Formula  Space group  Theory  ρλ product along the least favorable axis [×10⁻¹⁶ Ω m²]
La5 Sn1 Te4  I4/m  r2SCAN+rVV10  23.9